Calculated properties

| Compound | Symmetry | System | Theory | Result |
|---|---|---|---|---|
| La4Ni6Au2SiGe7 | I-42m, #121 | under biaxial strain of +1% in the (001) plane | r2SCAN meta-GGA | DOS within ~0.4 eV of EF 0.533 states/eV per atom; E_strain 1.776 meV per atom; mean in-plane stress (negative in compression) 1.583 GPa |
| Nb7Co6 | R-3m | - | DFT (PBEsol) | DOS within ~0.4 eV of EF 1.072 states/eV per atom |
| Nb2VMn3 | P63/mmc | spins parallel | DFT (PBEsol) | DOS within ~0.4 eV of EF 1.438 states/eV per atom; spin polarisation in the vicinity of the Fermi level 5.17 % |
| Ag3CuBr8 | R-3m, #166 | - | rSCAN | DOS within ~0.4 eV of EF 0.876 states/eV per atom |